First-principles data

With DFT (r2SCAN), we obtain for the (01-12) face of Zr3Ru4In (space group R-3m) (ZrIn-terminated, with 2 Ru beneath) an E_vac − EF of 3.79 eV.
Calculations on Ca interstitial migration in β-silicon nitride (2+ charge state) with DFT (r2SCAN) yield an Em along [0 0 1] of 0.16 eV.
With hybrid DFT (HSE06), we obtain for Sm replacing Mg in Mg2Al4Si5O18 (space group Cccm) (remark: 4f levels left out) a transition level ε(0/+) measured from the VBM of 5.68 eV and a transition level ε(0/+) measured down from the CBM of 1.04 eV.
Calculations on the (001) face of weberite strontium pyroantimonate (terminated by a half-occupied layer of O, with a half-occupied layer of Sr2Sb2, a half-occupied layer of O and O beneath, from the bulk band edges) with hybrid DFT (HSE06) yield an electron affinity (EA) of 3.90 eV.
With DFT (r2SCAN), we obtain for the (21-30) face of CuSCN (copper(I) thiocyanate) (space group P63mc) (CuSCN-terminated, with CuSCN beneath, from the bulk band edges) an electron affinity (EA) of 2.72 eV.
Calculations on the Se–vacancy pair in diamond cubic silicon (space group Fd-3m) with DFT (r2SCAN) yield a transition level ε(0/+) measured from the VBM of 0.32 eV and a transition level ε(-/0) measured from the VBM of 0.81 eV.
Calculations on a vacancy on the Ag sublattice in β-silver metavanadate (space group Cm) (at (0.3, 0, 0.91), Wyckoff 2a) with r2SCAN with HSE06 band edges (remark: further charges may be stable) yield a transition level ε(-/0) measured from the VBM of 0.56 eV and a transition level ε(-/0) measured down from the CBM of 2.30 eV.
With r2SCAN+U, we obtain for the (10-12) face of Sr3MnSn2O9 (space group P-3m1) (terminated by a half-occupied layer of O, with Sr3MnSn2O3 beneath, from the bulk band edges) an IP of 6.73 eV.
With r2SCAN+rVV10 with HSE06 band edges, we obtain for the Te self-interstitial in LaBi3Te6 (space group P21/m) (at the defect's most favorable μ limit) a defect formation energy at mid-gap of 1.48 eV.
Calculations on the (001) face of YCr2SiC (space group Cmcm) (Cr-terminated, with C beneath and, on the other side, YSi-terminated, with Cr beneath) with DFT (r2SCAN) yield a surface energy averaged over both terminations of 2.11 J m⁻² and a mean tensile surface stress averaged over in-plane directions of 0.8 N/m.
With hybrid DFT (HSE06), we obtain for the (010) face of Te2SO7 (space group Pmn21) (O-terminated, with S (out of SO2), 2 O (out of SO2), O and 2 Te beneath, from the bulk band edges) an electron affinity (EA) of 4.99 eV.
With hybrid DFT (HSE06), we obtain for In on Ga's site in beta-Ga2O3 (space group C2/m) (remark: shallow levels aren't counted) an only thermodynamically stable charge state of 0 e.
With r2SCAN with HSE06 band edges, we obtain for Al replacing Si in BaSrMgSi2O7 (space group P21) (Wyckoff 2a (0.46, 0.2, 0.88), at the chemical potential limit that most favors the defect) a defect formation energy at mid-gap of 0.66 eV.
Calculations on the (001) face of Ca2SbF (space group Cmce) (terminated by a half-occupied layer of Ca, with F beneath) with r2SCAN+rVV10 yield an empty surface state depth below EC of 0.74 eV and a half the trace of the surface stress tensor (tensile positive) of 0.3 N/m.
With PBE0, we obtain for W on Hf's site in HfO2 (space group Pca21) (remark: some electrons of W_Hf(-4) may be the host's own; some electrons of W_Hf(-6) may be the host's own; W_Hf(-6) may not be converged; the host may rearrange around W_Hf(-6)) a transition level ε(6-/4-) measured from the VBM of 6.20 eV.
With hybrid DFT (HSE06), we obtain for the (110) surface of MgCdZn2Te4 (space group I-42m) (ending in Zn2Te2 over MgCdTe2, from the bulk band edges) an IP of 5.94 eV.